DFT results

| formula | case | method | remark | ¹⁷O quadrupolar coupling constant C_Q [MHz] | electric field gradient asymmetry parameter |
|---|---|---|---|---|---|
| InGaZnO4 (amorphous, quench rate = 270 K/ps) | O atom (neighbours Ga at 1.89 Å (which has 4 O), Ga at 1.91 Å (4 O), Ga at 1.98 Å (4 O); 1.68 Å from the defect) at an O vacancy (charge +2; the missing O was bonded to 1 In and 2 Ga; nearest metals Ga at 1.6 Å, Ga at 2.1 Å, In at 2.3 Å, In at 3.3 Å and Zn at 3.6 Å) | HSE06 on r2SCAN geometries | such values missed their lab check; a learned potential made the glass; includes a lasting rearrangement of the glass | 6.50 | 0.48 |